Computed values

Task: estimate the r²SCAN+D4 result for C5H8NO3PS (space group P21/c) (at 4.5 GPa).
Answer: computed Eg 2.85 eV

Q: What does SevenNet-0 (machine-learned potential) give for BaMgCu2P2 (space group P-3m1) ((10-10) plane strained biaxially by -1.5%)?
A: The cell volume per atom is 18.8 Å3/atom.

Task: estimate the r²SCAN result for Ta2W5 (space group C2/m).
Answer: electronic density of states near the Fermi level (within about 0.2 eV) 0.389 states/eV per atom

Q: What does HSE06 give for Cs2PdS2 (space group Cmc21)?
A: The distance from S to its farthest first-shell neighbor is 2.394 Å.

Q: What does HSE06 give for Hf2Nb3CrN6 (space group P3m1)?
A: The computed Eg is 0.00 eV.

Task: estimate the MACE-MPA-0 (machine-learned potential) result for ZnCd2S2Se (space group I4mm).
Answer: ΔEf -0.45 eV atom⁻¹

Q: What does WC give for Sc8C2N2Se3S (space group C2/m) ((001) plane strained biaxially by -1.5%)?
A: The electronic density of states near the Fermi level (within about 0.4 eV) is 0.272 states/eV per atom.

Task: estimate the PET-OMat-S (machine-learned potential) result for Y2Mn3CoSi4 (space group P-4m2).
Answer: ΔEf -0.68 eV atom⁻¹